gaseous [(TaF5)2]⁻, doublet, anion of: tantalum pentafluoride dimer by ωB97X-D3(BJ) -> minimum Hirshfeld atomic charge q(Ta) 0.61 e, most positive Hirshfeld charge on a single Ta atom 0.85 e, minimum Hirshfeld atomic charge q(F) -0.31 e, most positive Hirshfeld charge on a single F atom -0.18 e, minimum Hirshfeld spin population on any Ta atom 0.01, highest Hirshfeld spin population among the tantalum atoms 0.82